We ran r²SCAN ΔSCF on r²SCAN+rVV10 geometries on a Br atom (in BBr2; bonded to B; one of 2 alike) of the adsorbed product of the step O-H* + BBr3 → O-BBr2* + HBr on α-cristobalite SiO2 (101) with silanol number αOH = 4.9 nm⁻² (single silanols) (coverage 0.61 per nm²) (remark: not checked against measurements; the product may have lower forms) and found that its Br 3d5/2 binding energy shift relative to Br bonded to B in gas-phase BBr3 is -0.86 eV, its initial-state term of ΔEB(Br 3d5/2) relative to Br attached to B in BBr3 gas is -0.28 eV and its Br 3d5/2 BE shift due to final-state effects, referenced to Br bound to B in BBr3 vapor is -0.58 eV.

When Si on Ga's site next to interstitial O in beta-Ga2O3 in C2/m (charge +1, at a 4-fold site of Ga and a 3-fold site of O, Cs symmetry, local vibrational mode: the 2nd highest of 5) is calculated with HSE06 at r²SCAN's lattice (remark: its lab check passed, but had no case like this), the harm. freq. is 957 cm^-1.

We ran r²SCAN on HSE06 geometries on Mg on Ga's site next to Zn on Ga's site in wurtzite GaN in P63mc (charge 0, spin 1, about Cs symmetry, nucleus: Ga with 4 N at 1.92 to 1.95 Å, 1.92 Å from the atom with the most spin, mean of 2 alike) (remark: probably depends on the cell's size; the isotropic part lacks core polarization; in a test radical the isotropic part was over 25% off the all-electron value) and found that its ⁶⁹Ga isotropic hyperfine coupling is -49.1 MHz and its dipolar hyperfine coupling T(⁶⁹Ga) (A∥ = A_iso + 2T) is -0.50 MHz.

When a substitutional aluminum atom complexed with a substitutional gold atom (Al_Si–Au_Si) in c-Si (in its lowest form at each charge) is calculated with hybrid DFT (HSE06) (remark: the spin is unsure), the change in defect formation energy at -1.5% volumetric strain under hydrostatic deformation, charge state 0 is 73 meV, the change in defect formation energy at +1.5% volumetric strain under hydrostatic deformation, charge state 0 is -73 meV, the formation energy shift for q = 0 under -2% in-plane biaxial strain on (001), energetically preferred orientation is 71 meV, the formation energy shift for q = 0 under +2% in-plane biaxial strain on (001), energetically preferred orientation is -167 meV, the formation energy at -1% strain under [110] uniaxial stress relative to the unstrained crystal, charge state 0, energetically most favourable orientation is -16 meV and the formation energy at +1% strain under [110] uniaxial stress relative to the unstrained crystal, charge state 0, energetically most favourable orientation is -67 meV.